{"formula": "CCHC(C)O/Ru(10-15)", "xc": "rev-vdW-DF2", "minimum bond length from adsorbed-species carbon to surface ruthenium [angstrom]": 2.02, "minimum bond length from adsorbed-species oxygen to surface ruthenium [angstrom]": 2.10, "longest intra-adsorbate C-C bond length [angstrom]": 1.48, "internal C-H bond length of the adsorbate [angstrom]": 1.09, "internal C-O bond length of the adsorbate [angstrom]": 1.32}